DFT results

r²SCAN gives a neutral Al-site vacancy (site 5 of 5) in GaAl<sub>5</sub>PAs<sub>5</sub> (space group P3m1) (simulation box of 36 atoms) a density of states within about 0.4 eV of the Fermi level of 0.321 states/eV per atom.
In experiments on the (110) surface of AlSb (F-43m), the electron affinity is 3.65 eV (single crystal, (110) face, photoelectric threshold minus gap). LDA gives a (110) slab of cubic AlSb (film thickness 13.2 Å) an electron affinity of 4.31 eV.
vdW-DF-cx predicts that a neutral Ir-on-Pd antisite (7-fold site) in IrPd2NiGe2 (space group P21/m) (24-atom cell, from the pure elements) (remark: doubtful: it includes the strain energy of another functional's geometry) has a defect formation energy of 1.18 eV.
PBEsol gives TaMoN<sub>2</sub> (space group P-3m1) a lattice constant a of 2.864 Å, a lattice constant c of 5.731 Å, a density of 12.44 g/cm³, a mean distance to the nearest neighbour of 2.183 Å and a shortest distance between two atoms of 2.179 Å.
rSCAN gives a neutral Se vacancy (next to 3 Ti) in TiSnSe4 (space group P-3m1) (24-atom cell, from the pure elements) (remark: doubtful: it includes the strain energy of another functional's geometry) a defect formation energy of 2.47 eV.
r²SCAN gives NiGaS2Br2 (space group Pmm2) (remark: doubtful) a density of states within about 0.2 eV of the Fermi level of 0.372 states/eV per atom and a largest spin moment on one atom of 0.271 μB.
SevenNet-0 (machine-learned potential) gives ZnCdCu2F8 (space group I422) an energy of formation of -1.82 eV per atom.
PBE gives a neutral F interstitial in CsTlSnF6 (space group P3m1) (27-atom cell) a net spin moment of the cell of 1 μB and a largest spin moment on one atom of 0.195 μB.
PBEsol gives a (001) slab of Ta<sub>2</sub>TiC<sub>3</sub> (space group Immm) (film thickness 18.7 Å) a surface energy of 4.05 J/m².
PET-OMat-S (machine-learned potential) gives CaY2Te2Se2 (space group P2/m) a bulk modulus of 36 GPa.
PET-OMat-S (machine-learned potential) predicts that CoCuAl<sub>2</sub> (space group Pmn2<sub>1</sub>) has an energy of formation of -0.32 eV per atom.
LDA predicts that Mo3S5Se (space group Cm) (remark: doubtful) has a mean electron mass of 0.59 electron masses.
PBE gives TiW (space group Cmmm) a density of states within about 0.4 eV of the Fermi level of 1.244 states/eV per atom.
PW91 gives substitutional In on the Si site (next to 2 Si and 4 Ti) in Ti<sub>3</sub>WSi<sub>8</sub> (space group C2) (substituted fraction x = 1/24) a density of states within about 0.4 eV of the Fermi level of 0.392 states/eV per atom.
Experimentally, Co (β (HCP), P63/mmc) has a mean surface energy of 2.1 J/m². PBEsol gives a (0001) slab of hcp Co (space group P6<sub>3</sub>/mmc) (film thickness 7.9 Å) a surface energy of 2.51 J/m².
SevenNet-l3i5+D3(BJ) (machine-learned potential) gives Sn<sub>5</sub>ZnO<sub>6</sub> (space group Pm) a shear modulus (Hill average) of 20.02 GPa, a Young's modulus (Hill average) of 49.98 GPa and a Poisson's ratio (Hill average) of 0.248.